r2SCAN predicts that Cd4Te3S (space group Pm-3m) has a crystallographic density Dx of 6.793 g cm⁻³, an average nearest-neighbor distance of 2.978 Å, a lattice parameter a of 5.957 Å and a ⟨dNN⟩ (Cd site, 6-fold coordination) of 2.978 Å. r2SCAN predicts that AsSe (space group F-43m) (at 4.5 GPa) has a calculated band-gap energy of 0.00 eV. Experimentally, AsSe (amorphous) at ambient pressure has an optical gap of 2.0 eV (approximate). PET-OMAD-S (machine-learned potential) predicts that orthorhombic BeSiN2 has a formation energy from the elements of -1.37 eV per atom. vdW-DF-cx predicts that Lu2NiZnO6 (space group C2/m) has a direction-averaged hole mass mh (harmonic mean) of 3.021 m0. TM predicts that CS2 (space group P4_2/mnm) (at 0.5 GPa) (remark: doubtful) has a conduction-band effective mass of 1.07 m0. r²SCAN+D4 predicts that PF3 (space group Ama2) (-1.5% biaxial strain in the (100) plane) (remark: doubtful) has a direction-averaged hole mass mh (harmonic mean) of 4.827 m0. LDA predicts that a 2D form of BiSb3SeTe5 (+4% uniaxial strain in its plane, at right angles to a shortest lattice vector, other dimensions held) has a calculated direct gap Eg,dir of 0.852 eV. HSE06 gives MgCdZnS3 (space group P6_3mc) a formation energy from the elements of -1.06 eV per atom. PBEsol predicts that V2FePd5 (space group P-4m2) (remark: doubtful) has an electronic density of states near the Fermi level (within about 0.2 eV) of 0.963 states/eV per atom, a spin polarisation near the Fermi level of -56.08 % and a maximum site-projected spin moment of 2.484 Bohr magnetons. PBEsol gives La2NiSnO6 (space group P4/mmm) (remark: doubtful) a maximum site-projected spin moment of 0.437 Bohr magnetons. r2SCAN predicts that Ta3Ru3Pd2 (space group Pmmm) (-2.25% biaxial strain in the (100) plane) has an atomic volume of 15.0 Å^3/atom. PET-OMat-S (machine-learned potential) predicts that Mg4CoSTe4 (space group I-4) has a modulus of rigidity (Hill average) of 14.81 GPa, a VRH Young's modulus of 39.56 GPa, a single-crystal elastic constant C11 of 56.28 GPa, a single-crystal elastic constant C12 of 30.50 GPa, a single-crystal elastic constant C13 of 33.87 GPa and a single-crystal elastic constant C33 of 52.64 GPa. PBEsol+D3 predicts that Na3Cu3P2S8 (space group P1) (remark: doubtful: it includes the strain energy of another functional's geometry) has a formation energy from the elements of -0.71 eV per atom. PBEsol predicts that EuNi2Ga (space group P6_3/mmc) has an electronic density of states near the Fermi level (within about 0.2 eV) of 1.959 states/eV per atom, a spin polarisation near the Fermi level of 71.25 %, a modulus of rigidity (Hill average) of 36.89 GPa, a VRH Young's modulus of 94.77 GPa, a single-crystal elastic constant C11 of 178.6 GPa and a single-crystal elastic constant C12 of 75.38 GPa. r2SCAN gives hexagonal-diamond Ge (space group P63/mmc) (+4.5% biaxial strain in the (11-20) plane, other dimensions held) an average nearest-neighbor distance of 2.506 Å, a shortest bond length from Ge to its first coordination sphere of 2.506 Å and a longest Ge bond length in the first coordination shell of 2.571 Å. TASK gives Ag2TeCl6 (space group R-3) (+1% biaxial strain in the (11-20) plane) a calculated band-gap energy of 3.13 eV.